{"compound": "tetragonal TlCu15Zn8Ge8S32", "space_group": "P-4", "system": "(0 0 1)-oriented surface", "method": "DFT (r2SCAN)", "surface energy γ [J/m^2]": 0.43}
{"compound": "monoclinic NiZr2Te4", "space_group": "Cm", "method": "r2SCAN+rVV10", "formation energy from the elements [eV per atom]": -0.88}
{"compound": "orthorhombic Sc7SbS5", "space_group": "Cmcm", "method": "r2SCAN+rVV10", "formation energy from the elements [eV per atom]": -1.86}
{"compound": "tetragonal Mg6In2N", "space_group": "P4/mmm", "system": "interstitial boron atom (B_i)", "method": "DFT (r2SCAN)", "binding energy of a single interstitial B atom [eV]": -1.83, "volume occupied by a single inserted B atom [Å3]": 11.5, "change in the cell's net magnetic moment due to a single boron interstitial [μ_B]": 0.00}
{"compound": "tetragonal Ti2VSi2", "space_group": "P4/mbm", "method": "DFT (r2SCAN)", "bulk modulus [GPa]": 154}
{"compound": "GaSiSe", "space_group": "R-3m", "method": "DFT-PBEsol", "calculated band gap [eV]": 0.73}
{"compound": "BaZnBe2O4", "space_group": "P-62c", "method": "DFT (r2SCAN)", "ρ [g cm⁻³]": 4.89, "E_hull (compound itself excluded from the hull) [meV atom⁻¹]": 41, "energy of cohesion [eV per atom]": 5.37}
{"compound": "orthorhombic Nb5B6", "space_group": "Cmmm", "system": "(0 1 0)-oriented surface", "method": "DFT (r2SCAN)", "surface energy γ [J/m^2]": 3.36}
{"compound": "tetragonal Sn4Se4Br", "space_group": "I4/m", "system": "(1 3 0)-oriented surface", "method": "RPBE", "surface energy γ [J/m^2]": 0.02}
{"compound": "FeIn(BO3)2", "space_group": "R-3", "system": "gap: HSE06, wavelength: 589, thickness: 500", "method": "r2SCAN+U", "calculated EP at the smallest direct gap [eV]": 0.03}
{"compound": "orthorhombic TlHo3Te2", "space_group": "Immm", "method": "hybrid DFT (HSE06)", "remark": "4f levels left out", "calculated band gap [eV]": 0.00}
{"compound": "anti-Ruddlesden–Popper Ca4As2O", "system": "(0 0 1)-oriented surface", "method": "r2SCAN+rVV10", "VBM depth below vacuum [eV]": 3.60}